According to r2SCAN on r2SCAN+rVV10 geometries, a surface Si atom (bonded to Si and Ge, and to O of the adsorbate; 0.7 Å below the adsorbate-free surface's top heavy atom) beside adsorbed atomic O on bare Si0.5Ge0.5(100), with buckled dimers (p(2×2)) (coverage 0.82 per nm²) (remark: one random arrangement of the alloy; a bond of the surface opens) has a Q_Bader of Si (ground state) of 0.77 e.